Computed values

Calculations on stishovite (SiO2) (P42/mnm) with MACE-MPA-0+D3(BJ) (machine-learned potential) yield a ΔE relative to P6222 of 88.72 meV atom⁻¹.